DFT results

| Compound | Case | Theory | Remark | N 1s BE shift vs. the same atom without the defect [eV] | Initial-state part of the defect-induced N 1s BE shift (same atom, with vs. without the defect) [eV] | Final-state term of ΔEB(N 1s) relative to the same atom in the defect-free model [eV] |
|---|---|---|---|---|---|---|
| GaN with Si3N4 films on its polar faces | N atom (bonded to 2 Si at 1.73 to 1.76 Å and 1 Ga at 1.98 Å; 0.0 Å from the defect's centre; 1.3 Å into the amorphous Si3N4 from the interface at the Ga face (0001) of GaN) at an N dangling bond (backed by two Si and one Ga) (charge +1; 1.3 Å into the amorphous Si3N4 from the interface at the Ga face (0001) of GaN) in a stack | PBEsol ΔSCF on HSE06 geometries | atoms' shifts narrowly missed their lab check; one small model of the interface; includes a wider rearrangement of the stack | -0.91 | -0.67 | -0.24 |